First-principles data

Formula & Symmetry & expt. & Method & Result \\
\hline
post-perovskite calcium stannate & - & - & r²SCAN & share of the positive part of the expansion at 300 K that modes with a negative Grüneisen parameter cancel, by r2SCAN 0.00 %; mean linear thermal expansion at 300 K in the full quasi-harmonic approximation by r2SCAN 9.4 10⁻⁶/K \\
garnet-type Na₃Li₃Fe₂F₁₂ & - & - & r²SCAN & share of the positive part of the expansion at 300 K that modes with a negative Grüneisen parameter cancel, by r2SCAN 0.00 % \\
pyrochlore lanthanum hafnate & Fd-3m & linear thermal expansion coefficient 8.76 10⁻⁶/K & r²SCAN & share of the positive part of the expansion at 300 K that modes with a negative Grüneisen parameter cancel, by r2SCAN 0.00 %; mean linear thermal expansion at 300 K in the full quasi-harmonic approximation by r2SCAN 9.6 10⁻⁶/K \\
monoclinic Ga₃Al₃O₈ & Cm & - & r²SCAN & share of the positive part of the expansion at 300 K that modes with a negative Grüneisen parameter cancel, by r2SCAN 12 % \\
hexagonal tricopper silicide (Cu₃Si) & P6₃/mmc & Cu3Si (phase not stated): linear thermal expansion coefficient 14.6 10⁻⁶/K & r²SCAN & share of the positive part of the expansion at 300 K that modes with a negative Grüneisen parameter cancel, by r2SCAN 0.00 %; mean linear thermal expansion at 300 K in the full quasi-harmonic approximation by r2SCAN 18.8 10⁻⁶/K \\
CsCl-type ScCo & - & - & r²SCAN & share of the positive part of the expansion at 300 K that modes with a negative Grüneisen parameter cancel, by r2SCAN 0.00 %; mean linear thermal expansion at 300 K in the full quasi-harmonic approximation by r2SCAN 11.7 10⁻⁶/K; estimated high-temperature thermal pressure coefficient by r2SCAN 3.50 MPa/K \\
monoclinic BaMg₂Si₂O₇ & C2/c & - & r²SCAN & share of the positive part of the expansion at 300 K that modes with a negative Grüneisen parameter cancel, by r2SCAN 0.00 %; mean linear thermal expansion at 300 K in the full quasi-harmonic approximation by r2SCAN 11.9 10⁻⁶/K; highest thermal expansion in any direction at 300 K by r2SCAN 13.8 10⁻⁶/K; lowest thermal expansion in any direction at 300 K by r2SCAN 6.6 10⁻⁶/K; thermal expansion along the least expanding axis at 300 K by r2SCAN 6.6 10⁻⁶/K; spread of the thermal expansion among the three axes at 300 K by r2SCAN 7.3 10⁻⁶/K \\
monoclinic YTa₃N₆ & P2₁/m & - & r²SCAN & share of the positive part of the expansion at 300 K that modes with a negative Grüneisen parameter cancel, by r2SCAN 0.00 %; mean linear thermal expansion at 300 K in the full quasi-harmonic approximation by r2SCAN 8.9 10⁻⁶/K \\
normal spinel magnesium aluminate & - & linear thermal expansion coefficient 9 10⁻⁶/K (spinel, mean value) & r²SCAN & share of the positive part of the expansion at 300 K that modes with a negative Grüneisen parameter cancel, by r2SCAN 2 %; mean linear thermal expansion at 300 K in the full quasi-harmonic approximation by r2SCAN 5.8 10⁻⁶/K \\
orthorhombic BeGaBO₄ & I2₁2₁2₁ & - & r²SCAN & share of the positive part of the expansion at 300 K that modes with a negative Grüneisen parameter cancel, by r2SCAN 15 %; mean linear thermal expansion at 300 K in the full quasi-harmonic approximation by r2SCAN 3.3 10⁻⁶/K \\
tetragonal ZnPdO₂ & P4₂/mmc & - & r²SCAN & share of the positive part of the expansion at 300 K that modes with a negative Grüneisen parameter cancel, by r2SCAN 31 % \\